First-principles data

With RPBE//rev-vdW-DF2, we obtain for the SiCl(CH₃)₂/Ni(111) adsorption system (remark: the same calculation in rev-vdW-DF2 missed its lab check) a formation energy (against CH4(g), SiH4(g), HCl(g) and H2(g)) of -0.36 eV.

Calculations on a surface Si atom (bonded to 4 Ni and Si, and to C of the adsorbate; 0.2 Å above the adsorbate-free surface's top heavy atom) beside intact adsorbed acetone on bare NiSi(010), in the setting Pnma, whose b is the shortest axis (coverage 0.89 per nm²) with r2SCAN ΔSCF on r2SCAN+rVV10 geometries (remark: its lab check passed, but had no case like this; the thin slab distorts; the surface is metastable, as it has a lower form) yield a core-level Si 2p3/2 binding energy (from the Fermi level, calibrated to one measured line) of 99.20 eV, a core-level Si 2p3/2 binding-energy shift (relative to the substrate's own line) of -0.37 eV, an initial-state part of the Si 2p3/2 shift (relative to the substrate's own line) of -0.43 eV and a final-state (screening) part of the Si 2p3/2 shift (relative to the substrate's own line) of 0.06 eV.

With r2SCAN-D4/SMD//B3LYP-D4 with no outer waters, we obtain for the aqueous conversion of [Co(C2H4NO2)(H2O)4]²⁺ (octahedral, singlet, ligand bound by 1 amine N and 1 carboxyl O) to [Co(C2H4NO2)(H2O)5]²⁺ (octahedral, quintet, ligand bound by 1 carboxyl O) (balanced by liquid water; ligand, in any protonation state: glycinate) (remark: not checked against measurements) a standard Gibbs energy change at 25 °C of 80.8 kJ/mol.

With r2SCAN+rVV10, we obtain for layer-ordered yttrium-substituted ZrO₂ in the polar oIII phase (Pca2_1, 12.5 cat.% dopant filling consecutive cation planes in turn normal to a, compensated by V_O on 3.12% of the O sublattice) (stress-free, Zr28Y4O62 cell) (remark: the polar phase is strongly distorted) a mean static permittivity (at fixed strain) of 29.8, a mean optical permittivity of 4.88, a static permittivity along the long axis a (at fixed strain) of 22.6, a static permittivity along b (at fixed strain) of 31.9 and a static permittivity along the polar axis c (at fixed strain) of 34.8.

With r2SCAN-D4/SMD//B3LYP-D4, we obtain for the aqueous cleavage of the Ge-Ge bond of GeH(GeH3)F-GeH3 (a cluster model of germanium) by OH⁻ (3 further explicit waters, etchant at 1 mol/L, associative path) (remark: this method missed its lab check; no saddle was found, so a constrained structure stands in for it) a Gibbs energy of the first transition state relative to the separated reactants (Ge-O forms, 25 °C) of 28.9 kJ/mol and a Gibbs energy of the second transition state relative to the separated reactants (Ge-Ge breaks, 25 °C) of 62.8 kJ/mol.

Calculations on the reaction EtI → I* + C2H5* (EtI = iodoethane) on clean (0001) facet of Ru (1.01 nm² cell) with optB88-vdW//r2SCAN+rVV10 (remark: r2SCAN+rVV10 missed its lab check on barriers; its electronic state is in doubt) yield an activation barrier (from the adsorbed state) of 0.18 eV and a transition-state energy (relative to the separated reactants) of -1.18 eV.

With r2SCAN+rVV10, we obtain for a shorted capacitor of polar (Pca21) Hf0.5Zr0.5O2 (001) between Pt(110) electrodes (8 cation planes thick, ordered alloy, fcc Pt strained to fit the film, abrupt single-domain model, polarization counted from cubic fluorite) (remark: this method missed its lab check; the electrode is strained by up to 5.7%; an electrode reconstructed; includes any change in the interface's bonding) a change in the electron barrier on polarization switching (pointing away from the electrode minus toward it) of -0.48 eV, a change in the electron barrier on polarization switching (pointing away from the electrode minus toward it, scaled to a thick film) of -0.41 eV and an effective screening length of -0.033 Å.

With HSE06 on r2SCAN geometries, we obtain for a hydroxyl's H at interstitial H (charge +1) in amorphous Ga-Zn-O with Ga:Zn = 1:2 (remark: such values missed their lab check, which had only other elements; a learned potential made the glass; most sites include a lasting rearrangement of the glass) a size of the quadrupole coupling C_Q of ²H (mean over 8 sites) of 0.256 MHz, a size of the quadrupole coupling C_Q of ²H (lowest of 8 sites) of 0.187 MHz, a size of the quadrupole coupling C_Q of ²H (highest of 8 sites) of 0.290 MHz and a scatter (1σ) of the size of the quadrupole coupling C_Q of ²H (over 8 sites) of 0.037 MHz.

Calculations on polar orthorhombic (Pca21) HfO2 with Gd on 3.12% of the cation sites and F on 1.56% of the anion sites (stress-free, one quasi-random Hf31GdO63F cell) with r2SCAN+rVV10 yield an effective coordination number of Gd of 6.9, a mean bond length of Gd of 2.273 Å, an effective coordination number of Hf of 6.8, a mean bond length of Hf of 2.132 Å, an effective coordination number of O of 3.4 and a mean bond length of O of 2.133 Å.

With GGA-PBEsol, we obtain for beryllium-doped HfO₂ in the polar Pca2_1 phase, Be on 6.25% of cation sites with compensating V_O on 3.12% of O sites (stress-free, one quasi-random Hf30Be2O62 cell, uniform polarization reversal through the tetragonal structure) (remark: not checked against measurements; the tetragonal structure is distorted) a switching barrier of 51.2 meV per formula unit, an energy of the reversed state relative to the start, with the dopants left in place of 29.6 meV per formula unit and a spontaneous polarization (half the charge switched along c) of 44.6 μC/cm².

With DLPNO-CCSD(T)/CBS//B3LYP-D4 plus ωB97M-V/SMD solvation, we obtain for the aqueous reaction H2O + Si(OH)(OSiH3)2(NHSiH3) → SiH3(NH2) + Si(OH)2(OSiH3)2 (undissociated molecules at 1 mol/L in pure water, no explicit solvent) (remark: checked against only a few measurements) a Gibbs energy of reaction at 25 °C of -35.6 kJ/mol.

With r²SCAN, we obtain for interstitial O in amorphous Ga2O3 (at a site where it rests at charge 0 as a peroxide ion, with O bonded to Ga at 1.95 Å, Ga at 2.01 Å, and O bonded to Ga at 2.02 Å, Ga at 2.13 Å) (remark: a learned potential made the glass; not checked against measurements, and a related check on crystals missed; a single hole may be bound too weakly; one site in one model) an effective correlation energy U of -0.82 eV.